Simulation summary

Sr<sub>2</sub>IrCuO<sub>6</sub> (space group I4/m, tetragonal) was studied in r2SCAN (remark: not the ground state), where its volume equals 12.2 Å³ per atom.